{"compound": "cubic Rb3Sb", "space_group": "Fm-3m", "method": "PBEsol", "remark": "without LO-TO splitting", "highest zone-center phonon [cm⁻¹]": 82}
{"compound": "TiRhAl2", "space_group": "P3m1", "method": "PBEsol", "remark": "without LO-TO splitting", "highest zone-center phonon [cm⁻¹]": 342}
{"compound": "In3PAsSb", "space_group": "Imm2", "method": "PET-OMAD-S (machine-learned potential)", "remark": "without LO-TO splitting", "highest zone-center phonon [cm⁻¹]": 286}
{"compound": "A15 Mo3Si", "method": "PET-OMAD-S (machine-learned potential)", "remark": "without LO-TO splitting", "highest zone-center phonon [cm⁻¹]": 340}
{"compound": "ZrCu2Zn", "space_group": "Fm-3m", "method": "PBEsol", "remark": "without LO-TO splitting", "highest zone-center phonon [cm⁻¹]": 224}
{"compound": "fluorite-type SrCl2", "space_group": "Fm-3m", "system": "at 1 GPa", "method": "PBEsol", "remark": "without LO-TO splitting", "highest zone-center phonon [cm⁻¹]": 188}
{"compound": "SnSrGe", "space_group": "P-6m2", "method": "PBEsol", "remark": "without LO-TO splitting", "highest zone-center phonon [cm⁻¹]": 181}
{"compound": "InGa2P3", "space_group": "I-4m2", "method": "PBEsol", "remark": "without LO-TO splitting", "highest zone-center phonon [cm⁻¹]": 357}
{"compound": "AlB2-type TiB2", "space_group": "P6/mmm", "system": "-2.4% uniaxial strain along [1-100]", "method": "PET-MAD-S 1.6 (machine-learned potential)", "remark": "without LO-TO splitting", "highest zone-center phonon [cm⁻¹]": 877}
{"compound": "Nb2ZrHfN4", "space_group": "Cmmm", "method": "PET-OMat-S (machine-learned potential)", "remark": "without LO-TO splitting", "highest zone-center phonon [cm⁻¹]": 525}
{"compound": "NaCl-type ScS", "system": "(111) plane strained biaxially by +1%", "method": "PBEsol", "remark": "without LO-TO splitting", "highest zone-center phonon [cm⁻¹]": 320}
{"compound": "W7Ta", "space_group": "Pm-3", "method": "r²SCAN", "remark": "without LO-TO splitting", "highest zone-center phonon [cm⁻¹]": 239}
{"compound": "Nowotny–Juza CdLiP", "method": "PET-OMat-S+D3(BJ) (machine-learned potential)", "remark": "without LO-TO splitting", "highest zone-center phonon [cm⁻¹]": 303}
{"compound": "Bi2O2Se", "space_group": "I4/mmm", "system": "+1.5% biaxial strain in the (001) plane", "method": "PBEsol", "remark": "without LO-TO splitting", "highest zone-center phonon [cm⁻¹]": 415}
{"compound": "MoNbGe4", "space_group": "P4/mmm", "method": "PBE", "remark": "without LO-TO splitting", "highest zone-center phonon [cm⁻¹]": 242}
{"compound": "HfTi2CN2", "space_group": "I4/mmm", "method": "PBEsol", "remark": "without LO-TO splitting", "highest zone-center phonon [cm⁻¹]": 653}